Simulation summary

* CrGe2 (I4/mmm): PBEsol elastic shear modulus 128 GPa, Young's modulus E 305 GPa
* AlB2-type ZrB2: r2SCAN elastic shear modulus 239 GPa, Young's modulus E 540 GPa; vs experimental value: shear modulus = 225 GPa (298 K, common value for TiB2, ZrB2 and HfB2), Young's modulus = 490 GPa (ceramic, >95% dense)
* MnAl2Si (P42/mnm): r2SCAN elastic shear modulus 90 GPa, Young's modulus E 219 GPa
* NaNi4Cd8 (I4/mmm): r2SCAN elastic shear modulus 34 GPa, Young's modulus E 90 GPa
* tetradymite-type Bi2TeSe2: r2SCAN+D4 elastic shear modulus 18 GPa, Young's modulus E 45 GPa
* Y5Ge3 (P63/mcm): r2SCAN elastic shear modulus 56 GPa, Young's modulus E 133 GPa
* Y3Rh2Cd3 (P-62m): r2SCAN elastic shear modulus 29 GPa, Young's modulus E 78 GPa
* YSc3O6 (Ia-3): PBEsol elastic shear modulus 77 GPa, Young's modulus E 200 GPa
* Zn2Sn2As3N (C2): r2SCAN elastic shear modulus 40 GPa, Young's modulus E 101 GPa
* ordered NiGe0.125Si0.875 (P-1): r2SCAN elastic shear modulus 87 GPa, Young's modulus E 224 GPa
* NiTaO4 (I41md): r2SCAN elastic shear modulus 95 GPa, Young's modulus E 246 GPa
* Y3TaO7 (C2221): r2SCAN elastic shear modulus 87 GPa, Young's modulus E 218 GPa
* Ge3Te2Se (P-3m1): r2SCAN+rVV10 elastic shear modulus 49 GPa, Young's modulus E 114 GPa
* A15 Mo3Al: r2SCAN elastic shear modulus 130 GPa, Young's modulus E 330 GPa
* Y3ScO6 (R-3): r2SCAN elastic shear modulus 68 GPa, Young's modulus E 179 GPa
* BaZnAsF (P4/nmm): r2SCAN elastic shear modulus 31 GPa, Young's modulus E 79 GPa
* ZnCN2 (I-42d): r2SCAN elastic shear modulus 24 GPa, Young's modulus E 65 GPa
* CdIn2GeN4 (Pmn21): r2SCAN elastic shear modulus 64 GPa, Young's modulus E 169 GPa
* V3GaC2 (P63/mmc): r2SCAN elastic shear modulus 152 GPa, Young's modulus E 370 GPa
* ScSe5 (Cmcm): r2SCAN elastic shear modulus 8 GPa, Young's modulus E 21 GPa
* CuScSeS (C2/m): r2SCAN elastic shear modulus 34 GPa, Young's modulus E 88 GPa
* graphite (C) (P63/mmc): r2SCAN+rVV10 elastic shear modulus 121 GPa, Young's modulus E 291 GPa; vs experimental value: shear modulus = 9.7 GPa (graphite, polycrystal, 298 K, isotropic graphite, extrapolated to zero porosity), Young's modulus = 1000 GPa (graphite, single crystal, whisker, tensile modulus along whisker axis)
* Bi4Se3S3 (Pmc21): r2SCAN+D4 elastic shear modulus 15 GPa, Young's modulus E 39 GPa
* AgAlO2 (P63/mmc): r2SCAN elastic shear modulus 64 GPa, Young's modulus E 171 GPa